Calculations on MAX-phase V2GaN with r²SCAN yield a V 3d orbital occupancy per atom of 3.7, a band center ε_3d − E_F of occupied V states of -2.58 eV, a Ga 4s orbital occupancy per atom of 1.1, a band center ε_4s − E_F of occupied Ga states of -6.85 eV, a Ga 4p orbital occupancy per atom of 2.3 and a band center ε_4p − E_F of occupied Ga states of -3.74 eV.